| Compound | Symmetry | System | Functional | Remark | Result | measured |
|---|---|---|---|---|---|---|
| ordered Al$_{0.75}$In$_{0.25}$As | P-43m | - | DFT-PBEsol | without LO-TO splitting | top optical phonon 360 cm⁻¹ | - |
| CrB-type YSi | Cmcm | - | vdW-DF-cx | - | volume 21 Å³ per atom | - |
| LaYAg$_2$ | P4/mmm | - | DFT (r2SCAN) | - | theoretical band gap 0.0 eV | - |
| Ba$_2$SrLa$_3$N$_3$O$_3$ | Cm | - | DFT (r2SCAN) | - | energy of formation -2.1 eV per atom | - |
| stannite-type Cu$_2$HgSnSe$_4$ | - | +1% uniaxial strain along [110] | HISS | - | theoretical smallest direct gap 0.785 eV; energy relative to the unstrained cell 0.614 meV/atom; uniaxial stress, positive in tension 0.769 GPa | unstrained Cu2HgSnSe4 (tetragonal, I-42m): band gap 0.17 eV |
| Pt$_4$AgTi$_5$ | Pmmm | - | optB88-vdW | - | density of states within about 0.4 eV of the Fermi level 1.048 states/eV per atom | - |
| KNaTiF$_6$ | P312 | - | GW (G₀W₀@r²SCAN) | - | theoretical band gap 9.9 eV | - |
| PbHg2ZnS4 | I-42m | - | hybrid DFT (HSE06) | - | theoretical smallest direct gap 2.202 eV | - |